We ran DFT (PBE) on HfWTa₂Si₄ (space group Pm, no. 6) and found that its mean Ta-site bond distance (CN = 7) is 2.666 Å.